crystal  case  functional  remark  result
elementary step AlH2I* + * → AlH2* + I* on θ-CuAl2(001) with Al termination  -  rev-vdW-DF2  this method missed its lab check  ETS − EIS, with the adsorbed reactant as initial state 0.12 eV; apparent activation barrier, referenced to the gas-phase reactant -1.81 eV
elementary step cyclo[CH2CH2CH2CH2CH2]* → cyclo[CH2CH2CH2CH2CH]* + H* on the Ni(111) surface  -  optB88-vdW//rev-vdW-DF2  the same calculation in rev-vdW-DF2 missed its lab check  ETS − EIS, with the adsorbed reactant as initial state 0.82 eV; apparent activation barrier, referenced to the gas-phase reactant 0.19 eV
MoO2Cl_ads → MoOCl_ads + O_ads on silicon-terminated tetragonal MoSi2(112)  -  optB88-vdW//rev-vdW-DF2  the same calculation in rev-vdW-DF2 missed its lab check; the surface itself rearranges; the saddle has no imaginary mode on a rigid slab  ETS − EIS, with the adsorbed reactant as initial state 0.85 eV
reaction Mo(N(CH3)2)* → Mo(CH3NCH2)* + H* on Si-terminated Mo3Si(110)  -  optB88-vdW//rev-vdW-DF2  the same calculation in rev-vdW-DF2 missed its lab check; the barrier may be too low, as DFT didn't follow the whole path  ETS − EIS, with the adsorbed reactant as initial state 0.92 eV
the reaction Al(C2H5)Cl2* → Al(C2H5)Cl* + Cl* on Al-terminated γ-TiAl(110)  -  r2SCAN+rVV10//rev-vdW-DF2  the same calculation in rev-vdW-DF2 missed its lab check; the slab's lower magnetic state isn't used  ETS − EIS, with the adsorbed reactant as initial state 0.26 eV; apparent activation barrier, referenced to the gas-phase reactant -1.68 eV
the reaction CCHCH(O)CHCHC* → CCHCHC(O)CHC* + H* on Ru(10-15)  -  r2SCAN+rVV10//rev-vdW-DF2  the same calculation in rev-vdW-DF2 missed its lab check  ETS − EIS, with the adsorbed reactant as initial state 1.16 eV
scission of surface-bound CNH2 into surface-bound NH2 and a carbon adatom on the Al/Sc termination of Al3Sc(111)  -  RPBE//rev-vdW-DF2  -  ETS − EIS, with the adsorbed reactant as initial state 1.33 eV
SiHN(C(CH3)(NCH3))(CH3)* → SiN(C(CH3)(NCH3))(CH3)* + H* on Si-terminated RhSi(011) (MnP-type, b < a < c)  -  rev-vdW-DF2  this method missed its lab check  ETS − EIS, with the adsorbed reactant as initial state 0.36 eV
surface reaction Rh(hfac)(CO)2(ads) → Rh(CO)2(ads) + hfac(ads) on Rh(111)  hfac: hexafluoroacetylacetonate  rev-vdW-DF2  this method missed its lab check  ETS − EIS, with the adsorbed reactant as initial state 0.87 eV; apparent activation barrier, referenced to the gas-phase reactant -2.52 eV
the reaction Rh(CH3CH(CH2)CH3)F2* → Rh(CH3CH(CH2)CH3)F* + F* on Al/Rh-terminated RhAl(110)  -  optB88-vdW//rev-vdW-DF2  the same calculation in rev-vdW-DF2 missed its lab check; further bonds break past the saddle  ETS − EIS, with the adsorbed reactant as initial state 0.49 eV
C2H5* → CH3* + CH2* on Co(0001)  -  optB88-vdW//rev-vdW-DF2  the same calculation in rev-vdW-DF2 missed its lab check  ETS − EIS, with the adsorbed reactant as initial state 1.03 eV
reaction Ti(CH3NCH2)(N(CH3)2)* → Ti(N(CH3)2)* + CH3NCH2* on Si-terminated TiSi(210) (axes b < c < a)  -  optB88-vdW//rev-vdW-DF2  the same calculation in rev-vdW-DF2 missed its lab check; the saddle has no imaginary mode on a rigid slab  ETS − EIS, with the adsorbed reactant as initial state 1.32 eV
decomposition of adsorbed Ta(NH3)Cl3 to adsorbed Ta(NH2)Cl3 and adsorbed H on the nitrogen-terminated (10-11) face of ε-TaN  -  RPBE//rev-vdW-DF2  further bonds break past the saddle  ETS − EIS, with the adsorbed reactant as initial state 0.74 eV
reaction Ir(cyclo[CH2CHCHCHCHCH])(MeCp)* → Ir(MeCp)* + cyclo[CH2CHCHCHCHCH]* on Ir(111)  -  r2SCAN+rVV10//rev-vdW-DF2  the same calculation in rev-vdW-DF2 missed its lab check; the barrier may be far too high, as the path may not begin at the reactant's lowest pose  ETS − EIS, with the adsorbed reactant as initial state 0.73 eV
CHNH* → CH* + NH* on Ni/Si-terminated NiSi(111)  -  rev-vdW-DF2  this method missed its lab check  ETS − EIS, with the adsorbed reactant as initial state 1.04 eV
the reaction Ti(CH3)Cl2* → TiCl2* + CH3* on Si-terminated C49-TiSi2(021) (axes a < c < b)  -  RPBE//rev-vdW-DF2  the surface itself rearranges; the top lies below the separated reactants or products  ETS − EIS, with the adsorbed reactant as initial state -0.09 eV
SiO_ads → O_ads + Si_ads on NiAl(110), Al/Ni-terminated  -  r2SCAN+rVV10//rev-vdW-DF2  the same calculation in rev-vdW-DF2 missed its lab check  ETS − EIS, with the adsorbed reactant as initial state 0.58 eV; apparent activation barrier, referenced to the gas-phase reactant -2.04 eV
the reaction H2* → 2 H* on Mo(110) precovered with 3.6 Br per nm²  1.12 nm² cell  RPBE//rev-vdW-DF2  -  ETS − EIS, with the adsorbed reactant as initial state 0.10 eV; reverse activation energy relative to the separately adsorbed products 1.03 eV; apparent activation barrier, referenced to the gas-phase reactant -0.04 eV; ΔETS relative to the clean surface (gas-phase reference for both) 0.09 eV
cleavage of hydrogen from surface-bound CH3C(CH)NH2, with CH3C(CH)NH and H both staying adsorbed, on CoSi2(111) terminated by silicon  -  r2SCAN+rVV10//rev-vdW-DF2  the same calculation in rev-vdW-DF2 missed its lab check  ETS − EIS, with the adsorbed reactant as initial state 0.81 eV
the reaction SiHN(C(CH3)(NCH(CH3)2))(CH(CH3)2)* → iPr-amd* + SiH* on Ni-terminated δ-Ni2Si(100) (axes b < a < c)  iPr-amd: N,N'-diisopropylacetamidinate  rev-vdW-DF2  this method missed its lab check  ETS − EIS, with the adsorbed reactant as initial state 0.88 eV
cleavage of fluorine from surface-bound AlF2, with AlF and F both staying adsorbed, on RuAl(100) terminated by aluminum  -  optB88-vdW//rev-vdW-DF2  the same calculation in rev-vdW-DF2 missed its lab check  ETS − EIS, with the adsorbed reactant as initial state 0.54 eV
surface dissociation step Al(C2H5)Cl2* + * → Al(C2H5)Cl* + Cl* on Al/Co-terminated CoAl(110)  -  r2SCAN+rVV10//rev-vdW-DF2  the same calculation in rev-vdW-DF2 missed its lab check; the saddle is mainly another motion than the bond's breaking; the slab's lower magnetic state isn't used; the top lies below the separated reactants or products  ETS − EIS, with the adsorbed reactant as initial state -0.03 eV; apparent activation barrier, referenced to the gas-phase reactant -2.02 eV
decomposition of surface-bound SiIOCH3 to surface-bound CH3O and SiI on silicon-terminated TaSi2(10-12)  -  r2SCAN+rVV10//rev-vdW-DF2  the same calculation in rev-vdW-DF2 missed its lab check; a pose with a barely broken bond is lower  ETS − EIS, with the adsorbed reactant as initial state 0.04 eV
surface dissociation step CH3CH(CH3)NHCCH* + * → CH3CH(CH3)NCCH* + H* on Co/Si-terminated CoSi(100)  -  rev-vdW-DF2  this method missed its lab check  ETS − EIS, with the adsorbed reactant as initial state 0.85 eV; apparent activation barrier, referenced to the gas-phase reactant -2.03 eV
the reaction CH3CH2CH2CH3* → CH3CH2CH2CH2* + H* on W(110)  -  rev-vdW-DF2  this method missed its lab check  ETS − EIS, with the adsorbed reactant as initial state 0.66 eV; apparent activation barrier, referenced to the gas-phase reactant 0.18 eV
reaction Pt(CH3)2(Cp)* → Pt(CH3)(Cp)* + CH3* on Si-terminated PtSi(011) (axes b < a < c)  -  r2SCAN+rVV10//rev-vdW-DF2  the same calculation in rev-vdW-DF2 missed its lab check; the barrier may be far too high, as the path may not begin at the reactant's lowest pose  ETS − EIS, with the adsorbed reactant as initial state 0.76 eV
cleavage of hydrogen from surface-bound CH2C, with CHC and H both staying adsorbed, on Al3Ti(110) terminated by aluminum  -  RPBE//rev-vdW-DF2  -  ETS − EIS, with the adsorbed reactant as initial state 1.30 eV
the reaction AlHI2* → AlHI* + I* on Cu(111)  -  RPBE//rev-vdW-DF2  -  ETS − EIS, with the adsorbed reactant as initial state 0.09 eV; apparent activation barrier, referenced to the gas-phase reactant -0.83 eV
CH2CNCH2* → CH2CN* + CH2* reaction on silicon-terminated IrSi(011) (axes b < a < c)  -  RPBE//rev-vdW-DF2  -  ETS − EIS, with the adsorbed reactant as initial state 0.68 eV